DFT results

With DD-PBE0 on HSE06 geometries, we obtain for an arsenic vacancy adjacent to a beryllium dopant on a gallium site in zinc-blende gallium arsenide (charge -1, spin 1/2, about Cs symmetry, nucleus: As with 4 Ga at 2.45 to 2.49 Å, 2.49 Å from the atom with the most spin) (remark: this charge is never the stable one) an eQV_zz/h at the ⁷⁵As nucleus of 24.0 MHz and a net unpaired spin inside the atomic Voronoi polyhedron of 0.056 electrons.